Simulation summary

With r2SCAN, we obtain for the sodium chromium oxide NaCr₂O₃ (R3̄m) a mean atomic volume of 11 Å³ per atom.
Calculations on the lanthanum vanadium arsenide La₃VAs₅ (P6₃/mcm) with PBE yield a mean atomic volume of 23 Å³ per atom.